DFT results

formula, symmetry, system, functional, remark, average nearest-neighbor distance ⟨dNN⟩ [Å], distance between the top and bottom atomic planes of the slab [Å], smallest interatomic separation [Å]
CaMn4Ge6(001) surface, I-42m, 4.4 Å film, PBEsol, -, 2.510, 3.321, 2.361
V11Cr(010) surface, Cmmm, 18.8 Å film, r2SCAN, -, 2.510, 16.67, 2.431
SrAuBi(110) surface, F-43m, 12.5 Å film, PBEsol, -, 2.958, 10.82, 2.773
TaW2Mo4(110) surface, I4mm, 6.7 Å film, r2SCAN, -, 2.662, 4.532, 2.629
NbNi8(100) surface, I4/mmm, 11.2 Å film, PBEsol, -, 2.432, 9.882, 2.344
ordered Cd0.25Zn0.75O(100) surface, I-42m, 9.4 Å film, r2SCAN, -, 1.924, 9.091, 1.795
BaMn2Bi2, I4/mmm, "(100) surface, 9.1 Å film", PBEsol, not the ground state, 2.880, 7.639, 2.663
Ta6VFe(100) surface, I4/mmm, 11.2 Å film, r2SCAN, -, 2.650, 8.878, 2.479
Y2ScZr3N6(010) surface, C2/m, 14.7 Å film, r2SCAN, -, 2.236, 13.41, 2.123
Sr2ZnNAs(010) surface, P2_1/m, 6.0 Å film, HSE06, -, 2.277, 5.307, 1.835
TaO(110) surface, Pm-3m, 12.8 Å film, r2SCAN, -, 2.034, 11.53, 1.936
UCuBi2, P4/nmm, "(100) surface, 4.5 Å film", PBEsol, not the ground state, 2.780, 3.697, 2.724